Calculated properties

We ran DFT (r2SCAN) on tetragonal TaTiC₂ (space group P4/mmm, #123) and found that its density of states within about 0.2 eV of the Fermi level is 0.281 states/eV per atom, its mean Fermi velocity is 7.188 10⁵ m/s, its shear modulus (Hill average) is 229.4 GPa, its Young's modulus (Hill average) is 550.5 GPa, its elastic constant C11 is 601.6 GPa and its elastic constant C12 is 189.2 GPa.